DFT results

According to rev-vdW-DF2, an ordered monolayer of the amine C18H39N (R-NH2 → RNH2*, R = octadecyl) on bare rutile SnO2(110) (1-molecule cell, 2.33 molecules/nm²) (remark: sensitive to the slab's thickness) has a number of tail bonds in the gauche conformation of 0 per cell, an average number of molecule–surface bonds of 1 per molecule and a N–Sn adsorption bond length (N of the molecule, Sn of the surface) of 2.26 Å.